Compound & Symmetry & Method & Remark & Theoretical extension of empty surface states into the gap from the conduction band edge [eV] & Theoretical energy by which filled surface states extend into the bandgap [eV] & Theoretical energy range of the band gap covered by surface states [eV] \\
\hline
Ag2CdGeS4 & Pc & a search for surface states (r2SCAN) & - & 0.00 & 0.10 & 0.10 \\
orthorhombic AgCu₂PS₄ & Pmn2₁, orthorhombic & a search for surface states (r2SCAN) & may differ on a face or cut of like energy & 0.00 & 0.00 & 0.00 \\
cubic SnSb₁₂O₂₀ & I23, cubic & a search for surface states (r2SCAN) & a learned potential puts a cut that couldn't be used 0.08 J/m² lower; the crystal distorts in a learned potential & 0.10 & 0.00 & 0.10 \\
defect chalcopyrite ZnGa2Se4 & I-4 & a search for surface states (r2SCAN) & may differ on a face or cut of like energy & 0.00 & 0.69 & 0.69 \\
Ti3GeO8 & C222 & a search for surface states (r2SCAN) & may differ on a face or cut of like energy & 0.00 & 0.24 & 0.24 \\
monoclinic ZnV₂O₆ (zinc metavanadate) & C2/m, monoclinic & a search for surface states (r2SCAN) & may differ on a face or cut of like energy & 0.08 & 0.00 & 0.08 \\
tetragonal YAgTe₂ & P4̄2₁m, tetragonal & a search for surface states (r2SCAN+rVV10) & - & 0.00 & 0.00 & 0.00 \\
Ruddlesden–Popper Sr₃Ti₂O₇ & - & a search for surface states (r2SCAN) & - & 0.12 & 0.00 & 0.12 \\
tetragonal Ga₄SnSb₂Te & I4̄2m, tetragonal & a search for surface states (r2SCAN) & may differ on a face or cut of like energy; a narrow gap among heavy atoms, without spin-orbit coupling & 0.00 & 0.00 & 0.00 \\
rock-salt SrTe & Fm-3m & a search for surface states (r2SCAN+rVV10) & - & 0.00 & 0.00 & 0.00 \\
chalcopyrite CdSnP2 & I-42d & a search for surface states (r2SCAN) & may differ on a face or cut of like energy & 0.00 & 0.00 & 0.00 \\
MgHg2CdSe4 & I-42m & a search for surface states (r2SCAN+rVV10) & - & 0.00 & 0.00 & 0.00 \\
Ag2HgSnTe2S2 & C2 & a search for surface states (r2SCAN+rVV10) & a narrow gap among heavy atoms, without spin-orbit coupling & 0.00 & 0.00 & 0.00 \\
La2GaN3 & C2/c & a search for surface states (r2SCAN) & may differ on a face or cut of like energy & 0.87 & 0.21 & 1.08 \\
CdZn3Se4 & P-43m & a search for surface states (r2SCAN+rVV10) & - & 0.00 & 0.03 & 0.03 \\
rhombohedral ZnInAsSe & R3m, rhombohedral & a search for surface states (r2SCAN) & may differ on a face or cut of like energy & 0.00 & 0.00 & 0.00 \\